{"compound": "Mg-doped, O-deficient tetragonal ZrO2 (P42/nmc) with Mg on 6.25% of cation sites and compensating vacancies on 3.12% of O sites", "system": "film constrained in plane to the (111) net of the polar phase, biaxially strained by -2%, own lowest-energy orientation, alloy modeled by one Zr30Mg2O62 SQS", "method": "r2SCAN+rVV10", "remark": "this method missed its lab check", "energy relative to the antipolar Pbca film [meV per formula unit]": -3.7}